First-principles data

r2SCAN gives Cl interstitial at the TiSi(111)/Si(001) interface (1.12×10¹⁴ cm⁻²) (remark: another sort of site lies lower; a lone dopant may differ; an idealized interface; this method failed its lab check) an E(interstitial in Si interior) − E(main interface site) of 3.11 eV, an E(interstitial at interface) − E(main interface site) of 0.00 eV, a site preference energy for Si substitution in the interface, measured from the main interface site of -0.42 eV, a ΔE (substituting for Si in bulk TiSi, relative to the main interface site) of 2.29 eV and an E_rel of an interstitial in the TiSi interior vs. the main interface site of 4.83 eV.
HSE06 predicts that gallium substituted for germanium or silicon at the interface of Ge grown on Si(111) (1.95×10¹⁴ cm⁻²) has an energy of the substitutional solute deep inside the Si region, relative to the primary interface site of 0.53 eV, a ΔE vs. main interface site (Ge site, atomic layer 1 of Ge) of 0.06 eV, a relative energy (Ge site in the 2nd Ge atomic layer vs. main interface site) of 0.00 eV and an energy of the substitutional solute deep inside the Ge region, relative to the primary interface site of -0.08 eV.
HSE06 gives Ge_Si substitutional impurity at the PtSi(110)∥Si(111) interface (1.3×10¹⁴ cm⁻²) (remark: an idealized interface; the same calculation in r2SCAN failed its lab check) an energy of the substitutional solute deep inside the Si region, relative to the primary interface site of 0.07 eV, an energy at the substitutional site in the third Si atomic layer relative to the main interface site of 0.04 eV, a ΔE vs. main interface site (Si site, atomic layer 1 of Si) of 0.00 eV and a ΔE (substituting for Si in bulk PtSi, relative to the main interface site) of 0.46 eV.
HSE06 predicts that interfacial H interstitial, NiSi0.5Ge0.5(010) on Si0.5Ge0.5(001) (1.62×10¹⁴ cm⁻²) (remark: another sort of site lies lower; a nearly equal site gives another shift; an idealized interface; the same calculation in r2SCAN failed its lab check) has an E_rel of an interstitial in the Si0.5Ge0.5 interior vs. the main interface site of 1.27 eV, a ΔE vs. main interface site (Si site, NiSi0.5Ge0.5 atomic layer 1) of -0.27 eV, an E(interstitial at interface) − E(main interface site) of 0.00 eV and an E_rel of an interstitial in the NiSi0.5Ge0.5 interior vs. the main interface site of 0.41 eV.
r2SCAN predicts that N_Ge or N_Si at the Si0.5Ge0.5/Si(001) interface (1.69×10¹⁴ cm⁻²) (remark: another sort of site lies lower; the alloy is an ordered stand-in) has a ΔE vs. main interface site (Ge site, Si0.5Ge0.5 atomic layer 1) of 0.05 eV, an E(interstitial at interface) − E(main interface site) of -0.21 eV, a ΔE (substituting for Ge in bulk Si0.5Ge0.5, relative to the main interface site) of 0.27 eV and an E_rel of an interstitial in the Si0.5Ge0.5 interior vs. the main interface site of -0.25 eV.
r2SCAN gives Se in place of Ge or Si at the interface of PtSi(110) on Si0.5Ge0.5(111) (1.25×10¹⁴ per cm²) (remark: an idealized interface; this method failed its lab check) a ΔE (substituting for Si in bulk PtSi, relative to the main interface site) of 2.39 eV.
r2SCAN gives Sc dopant on the interfacial Ni site of the NiSi2(001)/Si(001) contact (1.69×10¹⁴ cm⁻²) (remark: another sort of site lies lower; a lone dopant may differ; an idealized interface; this method failed its lab check) a ΔE (substituting for Si in bulk NiSi2, relative to the main interface site) of -0.28 eV.